Relaxed structures from a DFT study of GaAlAs2 (P-4m2) with C on 12.5% of the Ga sites (1.4×10²¹ cm⁻³); ordered alloy, periodic array of neutral dopants, at the undoped r2SCAN lattice

They can include metastable forms, forms that only their symmetry keeps from distorting, and reference structures, such as a clean host or a free molecule. Many lattices were held, and may come from another functional.

A doped cell (Al8Ga7CAs16), relaxed in r2SCAN on the undoped crystal's lattice:
{"group": "I-42m", "cell": {"a": 11.354, "c": 11.338}, "sites": [["Al", "16j", 0.0023, 0.2451, 0.755], ["As", "8i", 0.1101, 0.1101, 0.1104], ["As", "8i", 0.1275, 0.1275, 0.6245], ["As", "16j", 0.1239, 0.3723, 0.3719], ["C", "2a", 0, 0, 0], ["Ga", "2b", 0, 0, 0.5], ["Ga", "4c", 0, 0.5, 0], ["Ga", "8i", 0.245, 0.245, 0.9978]]}
